formula & space group & functional & result \\
\hline
YAuSi & P-6m2 & r²SCAN & average Bader charge of Y 1.83 e; average Bader charge of Au -1.72 e; average Bader charge of Si -0.11 e \\
NaCdBi & P63mc & r2SCAN+rVV10 & reflectance at 450 nm 56 %; reflectance at 550 nm 50 %; reflectance at 633 nm 49 %; reflectance at 650 nm 49 % \\
CaCoRuSi2 & I-4m2 & r²SCAN & elastic constant C11 234 GPa; elastic constant C12 91.0 GPa; elastic constant C13 75.4 GPa; elastic constant C33 162 GPa; elastic constant C44 75.2 GPa; elastic constant C66 110 GPa \\
LaYPtZn & Amm2 & r²SCAN & L* 77; CIELAB a* (+ red, − green) 9; b* 12; CIELAB chroma 15 \\
Tl3LaTe2O9 & P63/mmc & r²SCAN & NN Te–O separation 1.87 Å; NN La–O separation 2.39 Å; NN Tl–O separation 2.97 Å \\
SrMoO3 & Ibam & r2SCAN+U shifted to the HSE06 gap & static refractive index n(0) 2.67; ε_∞ 7.13; zero-frequency electronic birefringence Δn(0) 0.872; birefringence (λ = 589 nm) 1.172; threshold energy for direct absorption of 1 per micrometer 1.65 eV; calculated absorption onset relative to the band gap 0.47 eV \\
Tl6CdI2Br6 & Fm-3m & HSE06 & calculated direct gap E_g^dir 3.07 eV; calculated band gap including spin-orbit coupling 2.50 eV; calculated smallest direct gap including spin–orbit coupling (SOC) 2.50 eV \\
Sr2CaPt7B2 & R-3m & r²SCAN & worst-axis ρ_0λ 48.4 ×10⁻¹⁶ Ω m² \\
FePt12Cu3 & P4/mmm & r²SCAN & spontaneous magnetization 0.24 T; spin polarisation P(E_F) -2 % \\
RhPt3Sb8 & R-3 & r²SCAN & unscreened Drude plasma frequency ħω_p 3.18 eV; minimum Drude plasma frequency over polarization directions 3.11 eV; position of the lowest plasmon resonance 17.23 eV; solar-weighted absorptance of an optically thick sample 47 %; luminous transmittance T_lum for a 10 nm thin film 13 %; hyperbolic window width 0.00 eV \\
α-RbN3 & I4/mcm & r2SCAN shifted to the HSE06 gap & ordinary-ray index of refraction at a wavelength of 589 nm 1.87; n_c(589 nm) 1.47 \\
Nb12Ga3Si & Pmmm & r²SCAN & electron occupation of the 4d subshell per niobium atom 4.3; occupied Nb 4d band centre relative to E_F -1.92 eV; electron occupation of the 4s subshell per gallium atom 1.0; occupied Ga 4s band centre relative to E_F -7.07 eV; electron occupation of the 4p subshell per gallium atom 2.3; occupied Ga 4p band centre relative to E_F -2.65 eV \\
Na3Sc3HfO8 & R-3m & r²SCAN & conduction-band density-of-states effective mass 1.2 mₑ; conduction band effective density of states N_c at 300 K 3.4e+19 cm^-3; energy offset of the second conduction band from the first 0.18 eV; hole effective mass m_h* 3.3 mₑ; hole density-of-states effective mass 12 mₑ; effective DOS N_v (T = 300 K) 1.1e+21 cm^-3 \\
C10H10Cl10Cu3N2 & P-1 & r2SCAN+rVV10 & mean Bader atomic volume of nitrogen 12.6 Å3; mean Bader atomic volume of hydrogen 4.9 Å3; mean Bader atomic volume of copper 11.4 Å3; mean Bader atomic volume of carbon 9.8 Å3; mean Bader atomic volume of chlorine 28.9 Å3 \\
TaCo2Ru & P4/mmm & r²SCAN & reflectance at 450 nm 59 %; reflectance at 550 nm 59 %; reflectance at 633 nm 60 %; reflectance at 650 nm 59 % \\
Ag5Ga4Sn & C2/m & r²SCAN & mean Bader atomic volume of silver 18.2 Å3; mean Bader atomic volume of gallium 17.0 Å3; mean Bader atomic volume of tin 23.0 Å3 \\
K4US5 & I4 & r2SCAN shifted to the HSE06 gap + spin-orbit coupling & calculated absorption onset relative to the band gap 0.20 eV; threshold energy for direct absorption of 10 per micrometer 2.65 eV; coefficient of direct absorption for 589 nm light 0.00 per μm; theoretical maximum power conversion efficiency of a 0.5 μm thick solar cell from direct absorption 16.7 % \\
PaSnI6 & C2/m & r2SCAN+rVV10 & spacing between the uppermost valence band and the next one of like spin 0.79 eV \\
NpAm(PO4)2 & P-1 & r²SCAN & spontaneous magnetization 0.79 T; spin polarisation P(E_F) 100 % \\
HgGa4As4Se & R3m & r2SCAN + spin-orbit coupling & SOC-induced valence-band spin splitting 1 meV; valence-band spin-splitting coefficient α 0.06 eV Å; conduction-band spin splitting Δ_c 1 meV; conduction band spin splitting parameter α_c 0.25 eV Å \\
Sr2Rh5Zn12 & R-3m & r²SCAN & imaginary part of the dielectric constant due to interband transitions at 3 eV 11; imaginary part of the dielectric constant due to interband transitions at 5 eV 5.4 \\
Mg2PdGa6 & C2/m & r²SCAN & Pd quadrupolar coupling constant C_Q (absolute value) 37.2 MHz; highest zero-field quadrupole resonance frequency of the Pd nuclei 11.1 MHz \\
NbAuIn2 & P4/mmm & r²SCAN & ε_1 at 633 nm 10; imaginary part of the dielectric function at 633 nm 16 \\
HgBF4 & C2/m & r2SCAN+rVV10 shifted to the HSE06 gap & index of refraction for b-polarized light (589 nm) 1.59; refractive index at 589 nm in a direction 4° from the a axis 1.59; refractive index (589 nm, nearly ⊥ ab plane) 1.86 \\
AgNiF5 & C2/c & HSE06 & calculated direct gap E_g^dir 1.48 eV \\
ZrRuZn2 & Pmmn & r²SCAN & spectral position of the reflectivity minimum 480 nm; reflectivity at the dip 52 % \\
C22H14O3 & P-1 & HSE06 & calculated band gap E_g 3.7 eV \\
SmAuBi2 & P4/nmm & r2SCAN+rVV10 & imaginary part of the dielectric constant due to interband transitions at 0.5 eV 72; imaginary part of the dielectric constant due to interband transitions at 0.75 eV 37; imaginary part of the dielectric constant due to interband transitions at 1 eV 26; imaginary part of the dielectric constant due to interband transitions at 1.25 eV 29; imaginary part of the dielectric constant due to interband transitions at 1.5 eV 32; imaginary part of the dielectric constant due to interband transitions at 2 eV 28 \\
La3Co2In3 & C2/m & r²SCAN & average Bader charge of La 1.17 e; average Bader charge of Co -0.80 e; average Bader charge of In -0.64 e \\
Ag7AlF12 & P-1 & HSE06 & calculated direct gap E_g^dir 1.19 eV \\
K3La2NpS6 & C2/m & r2SCAN+rVV10 & net magnetic moment μ 0.0 μ_B/atom \\
Tl5Cu14Se10 & C2/m & r²SCAN & imaginary part of the dielectric constant due to interband transitions at 3 eV 9.8; imaginary part of the dielectric constant due to interband transitions at 5 eV 8.4 \\